Simulation summary

Calculations on V replacing Mo at a stacking fault with (110) fault plane in moly disilicide (space group I4/mmm, no. 139) (with a shift of 1/4[1-11]) with DFT-r2SCAN yield a Bader charge of V at the site nearest the fault plane of 0.85 e, a d$_{NN}$(V), site closest to fault plane of 2.527 Å, a vanadium Bader net charge away from the fault (bulk-like site) of 0.83 e, a nearest-neighbor distance of V far from the fault of 2.559 Å and a relaxation volume Ω$_{rel}$ in the bulk-like region distant from the fault of -2.4 Å3. Calculations on an added V atom in a-SiO$_{2}$ (charge +3, mean over cells' lowest sites) with DFT-r2SCAN (remark: a learned potential made the glass) yield a net Bader charge of V of 1.95 e and a net spin magnetization of 2 Bohr magnetons. Calculations on substitutional V on the Ta site at the maximum of the generalized stacking fault energy (GSFE) curve for 1/2[1$\bar{1}$1] slip on the (110) plane in elemental tantalum (space group Im$\bar{3}$m, no. 229) with DFT-r2SCAN yield a Bader charge of V at the site nearest the fault plane of 0.32 e, a d$_{NN}$(V), site closest to fault plane of 2.752 Å, a vanadium Bader net charge away from the fault (bulk-like site) of 0.41 e, a nearest-neighbor distance of V far from the fault of 2.824 Å and a relaxation volume Ω$_{rel}$ in the bulk-like region distant from the fault of -3.3 Å3. Calculations on one vanadium atom on free-standing graphene with a six-atom hole (one ring) whose 6 rim atoms are replaced by oxygen (where it lands) with r2SCAN+rVV10 yield a net Bader charge of V of 0.92 e, a Hirshfeld spin moment of V of 3.77 Bohr magnetons, a net spin magnetization of 3.83 Bohr magnetons and a shortest V-O distance of 2.17 Å. With r2SCAN on r2SCAN+rVV10 geometries, we obtain for a V atom (in Cl2OV; bonded to O and 2 Cl, and to O of the surface) of the adsorbed product of the step O-H* + VOCl3 → O-VOCl2* + HCl on α-cristobalite SiO$_{2}$(101) slab with single (Q3) silanols at a coverage of 4.9 nm⁻² (coverage 0.61 per nm²) (remark: the product may have lower forms; less sure, as electrons probably drifted into a level that the hole pulls down) a Bader charge on core-ionised V, counting the hole's positive charge of 1.76 e and an adsorbate Bader electron gain in the core-hole state (overstates charge transfer) of 0.47. Calculations on V substituting for Ni at the (110) antiphase boundary in nickel monoaluminide (space group Pm$\bar{3}$m, no. 221) (with a shift of 1/2[1-11], after sliding sideways from the ideal structure) with DFT-r2SCAN yield a Bader charge of V at the site nearest the fault plane of 0.13 e, a d$_{NN}$(V), site closest to fault plane of 2.537 Å, a vanadium Bader net charge away from the fault (bulk-like site) of 0.01 e, a nearest-neighbor distance of V far from the fault of 2.561 Å and a relaxation volume Ω$_{rel}$ in the bulk-like region distant from the fault of 6.5 Å3. Calculations on V (single atom) / free-standing pristine 1L 1T-SnS$_{2}$ (where it lands) with r2SCAN+rVV10 yield a net Bader charge of V of 1.29 e, a shortest V-S distance of 2.29 Å and a shortest V-Sn distance of 2.58 Å. With r2SCAN+rVV10, we obtain for lone vanadium atom on a free-standing one-layer 1T-PtSe$_{2}$ membrane with two Se vacancies, one in each face and as near each other as possible (where it lands) a net Bader charge of V of 1.24 e, a Hirshfeld spin moment of V of 1.48 Bohr magnetons, a net spin magnetization of 1 Bohr magnetons and a shortest V-Pt distance of 2.36 Å.